r2SCAN gives kröhnkite-type Na$_{2}$Cd(SO$_{4}$)$_{2}$·2H$_{2}$O a calculated lowest direct bandgap of 5.07 eV.
HSE06 gives tetragonal MgCdO$_{2}$ [I$\bar{4}$2d] a calculated lowest direct bandgap of 2.65 eV and a calculated SOC-corrected band gap of 2.65 eV.
GW (G0W0 from r2SCAN) gives tetragonal NaAlH$_{4}$ a calculated lowest direct bandgap of 7.64 eV, a QP renormalization factor Z$_{VBM}$ of 0.79 and a CBM quasiparticle weight Z of 0.84.
HSE06 gives orthorhombic DyPoBr [Pmmn] (remark: 4f levels left out) a calculated lowest direct bandgap of 1.68 eV, a calculated SOC-corrected band gap of 1.01 eV and a calculated min. direct gap (incl. SOC) of 1.25 eV.
Measurements on Cd0.75Hg0.25Te (alloy, F-43m) find an optical gap of 1.15 eV (film, electrodeposited as x = 0.72, annealed at 300 C with Hg loss, optical absorption) and an optical gap of 1.03 eV (film, electrodeposited, annealed at 300 C, optical absorption). HSE06 gives cubic HgCd$_{3}$Te$_{4}$ [P$\bar{4}$3m] a calculated lowest direct bandgap of 1.12 eV, a calculated SOC-corrected band gap of 0.82 eV and a calculated min. direct gap (incl. SOC) of 0.82 eV.
HSE06 gives K3Tl2InO6 [C2/m] a calculated lowest direct bandgap of 2.55 eV, a calculated SOC-corrected band gap of 2.41 eV and a calculated min. direct gap (incl. SOC) of 2.52 eV.
HSE06 predicts that Pb3Si2B6O16 [P-1] has a calculated lowest direct bandgap of 5.29 eV, a calculated SOC-corrected band gap of 4.79 eV and a calculated min. direct gap (incl. SOC) of 4.79 eV.
GW (G0W0 from r2SCAN) predicts that hexagonal RbVCl$_{3}$ [P6$_{3}$/mmc] has a calculated lowest direct bandgap of 4.62 eV, a calculated SOC-corrected band gap of 4.60 eV, a QP renormalization factor Z$_{VBM}$ of 0.73 and a CBM quasiparticle weight Z of 0.73.
HSE06 gives monoclinic BaPd$_{2}$SnS$_{4}$ [C2] a calculated lowest direct bandgap of 1.62 eV, a calculated SOC-corrected band gap of 1.14 eV and a calculated min. direct gap (incl. SOC) of 1.56 eV.
HSE06 gives monoclinic C$_{14}$H$_{8}$N$_{2}$ [P2$_{1}$/c] a calculated lowest direct bandgap of 3.06 eV and a calculated SOC-corrected band gap of 2.85 eV.
HSE06 gives kröhnkite-type Na$_{2}$Cd(SeO$_{4}$)$_{2}$·2H$_{2}$O a calculated lowest direct bandgap of 5.24 eV and a calculated SOC-corrected band gap of 5.14 eV.
HSE06 gives triclinic C$_{9}$H$_{16}$B$_{10}$N$_{2}$ [P$\bar{1}$] a calculated lowest direct bandgap of 4.79 eV and a calculated SOC-corrected band gap of 4.77 eV.
HSE06 gives monoclinic Li$_{3}$TbSc$_{2}$Se$_{6}$ [C2/m] (remark: 4f levels left out) a calculated lowest direct bandgap of 2.74 eV.
HSE06 predicts that monoclinic C$_{16}$H$_{14}$CuN$_{8}$ [P2$_{1}$/c] has a calculated lowest direct bandgap of 3.36 eV.
HSE06 gives orthorhombic PbInBr$_{2}$F [Pmmn] a calculated lowest direct bandgap of 3.05 eV, a calculated SOC-corrected band gap of 2.62 eV and a calculated min. direct gap (incl. SOC) of 2.73 eV.
HSE06 predicts that triclinic FePO$_{4}$ [P$\bar{1}$] has a calculated lowest direct bandgap of 4.15 eV.